DFT results

1. Y-Zn-Ga compound Y<sub>2</sub>ZnGa<sub>3</sub> [P3m1]: r2SCAN lattice constant a 4.341 Å, lattice constant c 7.392 Å, density 6.226 g/cm³, mean distance to the nearest neighbour 2.694 Å